Simulation summary

Calculations on the (110) surface of Nb-Ru-Cu compound NbRuCu (I4mm) (thickness t = 6.8 Å) with HISS yield a N(E) within ~0.2 eV of EF of 0.490 states/eV per atom.

Calculations on the (100) surface of Ti4NbN4 (titanium niobium nitride) (I4/m) (thickness t = 6.7 Å) with HSE06 yield a N(E) within ~0.2 eV of EF of 0.401 states/eV per atom.

Calculations on Ta2NbSi2 (tantalum niobium silicide) (P4/mbm) with PBEsol yield a N(E) within ~0.2 eV of EF of 0.611 states/eV per atom, a modulus of rigidity (Hill average) of 120.8 GPa, an aggregate Young's modulus Y (VRH) of 305.7 GPa, an elastic modulus C11 of 371.2 GPa, an elastic modulus C12 of 143.6 GPa and an elastic modulus C13 of 155.3 GPa.

With rVV10, we obtain for a two-dimensional crystal of Ta2Se (tantalum selenide) (P4/nmm) (1 layer thick) a N(E) within ~0.2 eV of EF of 0.764 states/eV per atom.